DFT results

We ran GGA-PBEsol on neutral Vac(Mg) in ordered Mg0.5Zn0.5O (space group Pmc2_1, No. 26) (periodic cell with 32 atoms) and found that its calculated widest gap near the Fermi level is 2.055 eV and its calculated gap between filled and empty levels is 0.000 eV. Measurements on Mg0.5Zn0.5O (alloy) find a band gap of 4.5 eV (film, metastable solid solution).

When Al3AsP2 (space group Cc, No. 9) is calculated with GFN1-xTB (tight binding), the volume is 21.4 Å³/atom.

We ran HSE06 hybrid DFT on Ba2SH2 (space group P-3m1) and found that its volume is 25.7 Å³/atom.

We ran HSEsol on neutral Vac(Hf) in CaHf2Ni9 (space group R-3m, No. 166) (periodic cell with 36 atoms) and found that its density of states within about 0.4 eV of the Fermi level is 0.379 states/eV per atom, its spin polarisation near the Fermi level is -19.15 %, its net spin moment of the cell is 9.245 μB and its largest spin moment on one atom is 0.862 μB.

When a (11-20)-oriented surface of BaNiSn2 (space group R-3m, No. 166) (8.7 Å thick film) is calculated with r2SCAN meta-GGA (remark: doubtful), the density of states within about 0.2 eV of the Fermi level is 0.610 states/eV per atom.

When a (10-10)-oriented surface of ZrCu2Sn (space group P6_3/mmc, No. 194) (11.1 Å thick film) is calculated with GGA-PBEsol, the calculated band gap is 0.00 eV.

When Cl(S) (next to 1 Cu and 3 In) in CuInS2 (space group R3m, No. 160) (1 of 14 replaced) is calculated with HSE06 hybrid DFT (remark: doubtful: it includes the strain energy of another functional's geometry), the substitution energy is 1.12 eV.

We ran r2SCAN meta-GGA on I substituting for Te (next to 3 In, 2 Pb and 1 Th) in ThIn2PbTe4 (space group P2/m) (1 in 16) and found that its substitution energy is 0.25 eV.

When Sr3Al3SiGeNbO14 (space group P3, No. 143) is calculated with DD-PBE0, the calculated band gap is 6.81 eV.

We ran GGA-PBEsol on Ga2GeO5 (space group Pnnm, No. 58) and found that its volume is 12.4 Å³/atom.

We ran DFT-LDA on NaCl-type CeO and found that its calculated band gap is 0.00 eV.

We ran PBEsol+DMFT on neutral Va(W) (site 4 of 4) in VW4CN4 (space group P3m1, No. 156) (periodic cell with 40 atoms) and found that its largest lasting moment of a d shell in the paramagnet is 0.134 μB and its largest instantaneous moment of a d shell is 1.729 μB.

When In(Tl) in Cs2TlSb (space group P2_1/m, No. 11) (x_In = 25%) is calculated with SCAN, the calculated widest gap near the Fermi level is 0.479 eV and the calculated gap between filled and empty levels is 0.479 eV.

We ran r2SCAN-L on BaLaNiO4 (space group Cmcm, No. 63) and found that its density of states within about 0.4 eV of the Fermi level is 0.167 states/eV per atom.

When Nb substituting for Hf (4-fold site) in HfZrS3Te (space group P2/m) (1 in 4) is calculated with rVV10 (remark: doubtful), the net spin moment of the cell is 0.269 μB and the largest spin moment on one atom is 0.176 μB.

When the (110) surface of KBaSb (space group F-43m) (8.6 Å film) is calculated with HISS, the calculated smallest direct gap is 1.347 eV.

We ran GGA-PBEsol on Sn(Ge) (site 1 of 2) in ST12 Ge (1 of 48 replaced) and found that its substitution energy is 0.25 eV.

We ran HSEsol on WRh7 (space group Fm-3m, No. 225) and found that its density of states within about 0.4 eV of the Fermi level is 0.635 states/eV per atom.

We ran r2SCAN+D3(BJ) on a (110)-oriented surface of V2MoSi (space group Ama2, No. 40) (3.8 Å thick film) (remark: doubtful: it includes the strain energy of another functional's geometry) and found that its surface energy is 3.20 J/m2.

When neutral interstitial vanadium in KVS2O8 (space group C2/m, No. 12) (relative to the pure elements, supercell of 36 atoms) is calculated with GGA-PBEsol, the defect formation energy is 2.21 eV.

We ran GGA-PBEsol on NaPrS2 (space group Fddd, No. 70) and found that its volume is 23.4 Å³/atom.

We ran MGGAC on a (110)-oriented surface of ScAuZnAl (space group F-43m, No. 216) (9.1 Å thick film) and found that its work function is 4.23 eV.

When N(Se) (site 1 of 2) in NbSe2 (space group P6_3/mmc, No. 194) (x_N = 12.5%) is calculated with HSE06+D3(BJ), the density of states within about 0.4 eV of the Fermi level is 0.400 states/eV per atom.

When a (100)-oriented surface of Ti3SnC (space group P4/mbm, No. 127) (11.8 Å thick film) is calculated with HSE06 hybrid DFT, the work function is 2.70 eV.